formula & symmetry & functional & remark & calculated bandgap energy [eV] & measured \\
\hline
tetragonal Be$_{2}$SeS & P$\bar{4}$m2 & DD-RSH-CAM with spin-orbit coupling & - & 3.84 & - \\
GeAs2Se3 & P41212 & r2SCAN+rVV10 & - & 1.21 & - \\
rhombohedral WB$_{6}$C$_{6}$N$_{6}$ & R$\bar{3}$ & hybrid DFT (HSE06) & - & 0.00 & - \\
monoclinic Pb$_{7}$Sb$_{2}$F$_{20}$ & P2$_{1}$/m & hybrid DFT (HSE06) & - & 5.74 & - \\
monoclinic Rb$_{3}$Y$_{2}$ScSe$_{6}$ & C2/m & hybrid DFT (HSE06) & - & 2.64 & - \\
rhombohedral Ba$_{2}$Pb$_{2}$Ti$_{3}$GeO$_{12}$ & R3m & r2SCANh & - & 3.42 & - \\
SiSe2 & P-3m1 & HSE06+D3 & - & 1.04 & SiSe2 (phase not stated): band gap = 2.4 eV \\
monoclinic lutetium digermanate & C2/m & r2SCANh & - & 5.51 & - \\
monoclinic LiCuF$_{4}$ & P2$_{1}$/c & DFT (r2SCAN) & - & 1.30 & - \\
monoclinic SbAsTe$_{3}$ & P2$_{1}$/m & r2SCAN+rVV10 & without spin-orbit coupling & 0.00 & - \\
BeMoO4 & P3121 & DFT (r2SCAN) & - & 4.55 & - \\
cubic FeBe$_{4}$Al & F$\bar{4}$3m & DFT (PBEsol) & - & 0.00 & - \\